First-principles data

r2SCAN+rVV10 gives HgSe₄SnTl₂(100) surface in I4̄2m, #121 a surface energy of 0.3 J/m^2. HSE06 with spin-orbit coupling where it matters, averaged at 300 K, over all directions predicts that Cu2BeSiTe4 in I-42m has a direction-averaged hole mass from HSE06 of 0.32 m_e. HSE06+D3 predicts that PPdS in Pbcn, #60 has a ΔHf of -0.6 eV per atom. r2SCAN+U gives Ni₁₆O₄₈Si₁₅Zr in P1, #1 an incompressibility of 115 GPa.